Computed values

Crystal	Case	Method	Remark	Result
reaction Ni(tmeda)Cl2* → Ni(CH3N(CH3)CH2CHN(CH3)CH3)Cl2* + H* on Si-terminated NiSi2(111)	tmeda: tetramethylethylenediamine	rev-vdW-DF2	this method missed its lab check; a much lower path may exist; it probably has a faster way to split	barrier height from the adsorbed reactant to the transition state 2.66 eV; energy of the activated complex relative to the reactant in the gas phase 1.07 eV
reaction RuO(PhEt)* → Ru(PhEt)* + O* on Ru(0001)	PhEt: ethylbenzene	optB88-vdW//rev-vdW-DF2	the same calculation in rev-vdW-DF2 missed its lab check	barrier height from the adsorbed reactant to the transition state 0.14 eV
cleavage of Al(CH3)2BrCl* into Al(CH3)BrCl* and CH3* on γ-TiAl(110) terminated by Al	-	RPBE//rev-vdW-DF2	a lower path, on which other bonds change too, may exist	barrier height from the adsorbed reactant to the transition state 1.03 eV
reaction Ru(acac)3* → Ru(CH3C(O)CC(CH3)O)(acac)2* + H* on Al-terminated RuAl(100)	acac: acetylacetonate	rev-vdW-DF2	this method missed its lab check; a much lower path may exist	barrier height from the adsorbed reactant to the transition state 1.98 eV; energy of the activated complex relative to the reactant in the gas phase -1.51 eV